Computed values

DFT (PBE) run on CuPt [R3̄m] finished: lattice parameter along the a axis = 2.721 Å, c lattice constant = 26.25 Å, D_calc = 15.31 g/cc, average nearest-neighbour interatomic distance = 2.599 Å; vs lab value: CuPt (rhombohedral mineral, R-3m): density 15.63 g/cm³ (calculated from X-ray cell)
DFT (PBEsol) run on OP₂V₄ [P6̄m2] finished: average volume per atom = 12.7 Å^3/atom